Computed values

## Cu2ZnPbSe4 (I-42m)
PBEsol results
average DOS within approximately ±0.2 eV of the Fermi level: 0.300 states/eV per atom

## Y<sub>3</sub>PdLi<sub>2</sub> (P4/mmm, No. 123)
MACE-MPA-0 (machine-learned potential) results
highest Γ-point phonon frequency of the simulation cell: 291.1 cm⁻¹

## TiGeO<sub>4</sub> (I-4m2, No. 119), 1/1 superlattice
PBEsol results
remark: doubtful: two programs disagree under PBEsol
isotropic average of the lattice thermal conductivity tensor at 300 K: 20.04 W/(m·K)
lattice contribution to the c-axis thermal conductivity at 300 K: 14.96 W/(m·K)
Tr(κ<sub>L</sub>)/3 at 300 K with zero isotopic mass variance: 20.37 W/(m·K)

## La<sub>4</sub>Ga<sub>2</sub>O (I4/mmm, No. 139)
HSE03 results
remark: without LO-TO splitting
top zone-centre optical mode: 365 cm⁻¹